Simulation summary

DFT (r2SCAN) gives hexagonal PrAuPb (No. 194) an electric field gradient Vzz at Au of 21.6 ×10²¹ V/m², an Au quadrupolar asymmetry parameter ηQ of 0.00, a magnitude of CQ(Au) of 286 MHz and a max. NQR freq. (Au) of 143 MHz.
DFT (r2SCAN) gives monoclinic Y3SbO3 (No. 12) an electron polaron mass of 4.3 m_e and a h⁺ polaron eff. mass of 0.54 m_e.
DFT (r2SCAN) predicts that tetragonal Zr2AuGa (No. 123) has a magnitude of CQ(Au) of 181 MHz and a max. NQR freq. (Au) of 90.6 MHz.
r2SCAN with HSE06 band edges gives La on W's site in La2WO6 (Pmn21) (site 2a at 0 0.25 0.52, in the growth that favours it most) (remark: further charges may be stable) a defect formation energy at mid-gap of 2.84 eV.
r2SCAN + SOC predicts that tetragonal LiGdCr2O8 (No. 119) has a magnetocrystalline anisotropy constant of 0.077 MJ/m³ and a magneto-crystalline anisotropy energy E_MCA of 0.075 meV per magnetic atom.
DFT (r2SCAN) predicts that amorphous iron-nickel-hafnium (46 at.% Fe, 38 at.% Ni and 16 at.% Hf) (remark: a learned potential made the glass; the density missed its lab check) has a mean coordination by solid-angle shells of 12.375 and a mean bond length by solid-angle shells of 2.635 Å.
DFT (r2SCAN) predicts that hexagonal SrPd3Pt2 (No. 191) has an electric field gradient Vzz at Pd of -1.53 ×10²¹ V/m² and a Pd quadrupolar asymmetry parameter ηQ of 0.46.
r2SCAN + SOC predicts that Sc6FeSn2 (P-62m) has a μ_orb of Fe (spins ∥ c) of 0.047 μ_B and an orbital moment μL of Fe for spins parallel to the a axis of 0.048 μ_B.
GW (G0W0@r2SCAN) gives orthorhombic KY2CuS4 (No. 63) a calculated lowest direct bandgap of 2.46 eV, a calculated electronic band gap Eg with SOC included of 2.36 eV and a calculated SOC-corrected minimum direct gap of 2.45 eV.
r2SCAN + SOC gives tetragonal FeCoPt2 (No. 123) a μ_orb of Fe (spins ∥ c) of 0.068 μ_B, a μ_orb of Pt (spins ∥ c) of 0.074 μ_B, an orbital moment μL of Fe for spins parallel to the a axis of 0.081 μ_B, an orbital moment μL of Co for spins parallel to the a axis of 0.073 μ_B and an orbital moment μL of Pt for spins parallel to the a axis of 0.078 μ_B.
DFT (r2SCAN) gives orthorhombic Ti3IrN (No. 74) an electric field gradient Vzz at Ir of -8.30 ×10²¹ V/m², an Ir quadrupolar asymmetry parameter ηQ of 0.01, a magnitude of CQ(Ir) of 164 MHz and a max. NQR freq. (Ir) of 81.9 MHz.
r2SCAN+U shifted to the HSE06 gap predicts that α′-NaV2O5 has an ideal PCE at 0.5 μm absorber thickness (direct transitions only) of 16.9 %.